According to GGA-PBE, strontium iridium boride (SrIr₂B₂) (I4/mmm) has a net magnetic moment μ of 0.0 μ_B/atom.